Within MACE-MPA-0 (machine-learned potential), PtInSi (space group P4/nmm) is found to have a volume per atom of 19 Å³ per atom. PtAuAg10 (space group Cm) (+0.8% uniaxial strain along [010]) was studied in r2SCAN, where its length of lattice vector a equals 5.739 Å, its unit cell dimension b equals 9.570 Å, its c-axis length equals 7.643 Å, its calculated density equals 11.85 g/cm^3, its average nearest-neighbour interatomic distance equals 2.861 Å and its min. Au–1NN distance equals 2.869 Å. Within OFR2, InGeSb (space group Cm) is found to have a density of states within about 0.2 eV of the Fermi energy of 0.390 states/eV per atom. Within r2SCAN+rVV10, InNiGaF₆ (space group P312) is found to have a formation energy of -2.4 eV atom⁻¹. Cd₂SnGeS₆ (space group R3) (on the lattice of Zn2SnGeS6) was studied in HSE12s, where its theoretical direct gap Eg,dir equals 1.681 eV. Mg2Ir3Ga (space group R-3m) was studied in PBEsol, where its C33 equals 280.2 GPa, its C44 equals 57.43 GPa, its ν (Hill average) equals 0.354, its polycrystalline P-wave velocity equals 4.598 km s⁻¹, its S-wave velocity of the polycrystalline material equals 2.187 km s⁻¹ and its elastic Debye temperature θD equals 290.8 K. Be₂SnPbP₄ (space group I4̄) was studied in PET-OMAD-S (machine-learned potential), where its VRH shear modulus G equals 40.57 GPa, its modulus of elasticity (Hill average) equals 102.4 GPa, its C11 equals 108.4 GPa, its C12 equals 54.13 GPa, its C13 equals 52.68 GPa and its C33 equals 108.2 GPa. BaCaScNbO₆ (space group R3) was studied in HSE06, where its theoretical energy band gap equals 4.8 eV. Sn₄Se₅ (space group I4/m) (+4.5% shear strain between [100] and [001]) was studied in PBEsol, where its theoretical energy band gap equals 0.0 eV. Within PBEsol, CuAgCdGeSe₂Te₂ (space group P1) is found to have a formation energy of -0.2 eV atom⁻¹. Within HSE06+D3(BJ), C₂₆H₁₈Se₂ (space group P1̄) (at 1 GPa) is found to have a theoretical energy band gap of 2.6 eV. Within SevenNet-0 (machine-learned potential), ordered Ta₀.₅Nb₀.₅N (space group Pmm2) (Pmm2 order with 25% unlike pairs) is found to have a volume per atom of 12 Å³ per atom. Within r2SCAN+D3(BJ), C₇H₅IO₂ (space group P2₁) (at 3 GPa) is found to have a theoretical direct gap Eg,dir of 2.042 eV. Within r2SCAN, Pt₂Al₃ (space group P3̄m1) (-2.4% uniaxial strain along [0001]) (remark: doubtful) is found to have a strain energy of 8.449 meV/atom. Within PBEsol, MnFeNi4Ga2 (space group P4/mmm) (+1% uniaxial strain along [001]) is found to have a net magnetization of 0.9 μ_B/atom. CaMgMnGa2 (space group P4/mmm) was studied in PBEsol, where its formation energy equals -0.1 eV atom⁻¹. Within BEEF-vdW, NbCrPt6 (space group P4/mmm) is found to have a net magnetization of 0.4 μ_B/atom. Within LDA, BaFeIrO6 (space group P312) (at 1.5 GPa) is found to have a net magnetization of 0.1 μ_B/atom. Within r2SCAN+rVV10, Ti₃C (space group Pnma) is found to have a theoretical energy band gap of 0.0 eV. Within r2SCAN, AuNiO₂ (space group C2/c) (on the lattice of AgNiO2) is found to have a net magnetization of 0.3 μ_B/atom. WSn₂S₄Se₂ (space group C2/m) was studied in rVV10, where its volume per atom equals 24 Å³ per atom. Within r2SCAN, Pt₄GeTe₅ (space group R3̄m) is found to have a formation energy of -0.2 eV atom⁻¹. BiOF (bismuth oxide fluoride) (space group R3̄m) was studied in GW (G0W0 from PBE), where its theoretical direct gap Eg,dir equals 3.867 eV. In experiments on BiOF (P4/nmm), the band gap is 3.6 eV (direct). Ag₂WBr₆ (space group R3̄) was studied in r2SCAN+rVV10 (remark: doubtful: a missing or small moment may come from starting with too little spin, or none), where its formation energy equals -0.6 eV atom⁻¹.